Computed values

| compound | case | functional | remark | result |
|---|---|---|---|---|
| PH3 adsorbed on W(110), with half a layer of O in threefold hollows (2×1) | coverage 0.88 per nm², intact | r2SCAN+rVV10 | at best metastable, as a reacted form is lower in r2SCAN+rVV10 | q_ads (Bader, net) 0.11 e; Δφ upon adsorption -0.60 eV |
| cyclo[C(CHCH3)CHCH(O)CHCHCH] surface species on molybdenum (111) | - | rev-vdW-DF2 | - | total net Bader charge summed over the adsorbate atoms -1.62 e; adsorption-induced work function change at a coverage of one adsorbate per 1.2 nm² -0.44 eV; highest harmonic wavenumber of the adsorbate 3113 cm-1 |